First-principles data

CdI₂ [R3̄m, #166] by r²SCAN+rVV10 → E_form -0.71 eV atom⁻¹; vs measured: CdI2 (hexagonal): formation enthalpy -203.3 kJ/mol (298 K)
PbAl₂O₄ [Ama2, #40] by vdW-DF3-opt2 → E_form -2.65 eV atom⁻¹
CsKSi₂H₆ [R3̄m, #166] by GGA-PBE → E_form -0.13 eV atom⁻¹
LaTcSi [Pnma, #62] by r²SCAN → E_form -0.52 eV atom⁻¹
RbCaSb [P4/nmm, #129] by r²SCAN+rVV10 → E_form -0.99 eV atom⁻¹
BaScSi [P4/nmm, #129], no spin by GGA-PBE → E_form -0.49 eV atom⁻¹
CdBrCl [Pna2₁, #33] by r²SCAN+rVV10 → E_form -1.20 eV atom⁻¹
CsCl-type PrMg by r²SCAN → E_form -0.13 eV atom⁻¹; vs measured: formation enthalpy -34.3 kJ/mol
CsPt₂Sn₂ [I4/mmm, #139] by GGA-PBE → E_form -0.39 eV atom⁻¹
Na3BS3 [C2/c] by r²SCAN+rVV10 → E_form -1.13 eV atom⁻¹
BaAgSb [P4/nmm, #129] by r²SCAN+rVV10 → E_form -0.83 eV atom⁻¹
Pb₃Mg₄TiO₁₂ [P1, #1] by r²SCAN+rVV10 → E_form -2.19 eV atom⁻¹
Zr₃Pb₂C₂ [R3̄m, #166] by r²SCAN+rVV10 → E_form -0.71 eV atom⁻¹
BaAl3 [Pmmm] by r²SCAN → E_form -0.25 eV atom⁻¹
ErAuIn [P6̄2m, #189] by r²SCAN → E_form -0.86 eV atom⁻¹
GaHf₁₁N₁₂ [P3̄m1, #164] by r²SCAN → E_form -1.77 eV atom⁻¹